Calculated properties

Compound & Symmetry & Method & Result \\
\hline
AsBa2O & I4/m, No. 87 & evGW0 from r²SCAN & Eg^dir (evGW₀) 2.27 eV \\
CoKP & P4/nmm, No. 129 & r2SCAN & largest site-resolved magnetic moment 0.48 μB; saturation magnetization 0.00 T; abs((N_↑ − N_↓)/(N_↑ + N_↓)) at EF 0.0 %; energy by which FM order is favored over the best competing order -0.8 meV per magnetic atom \\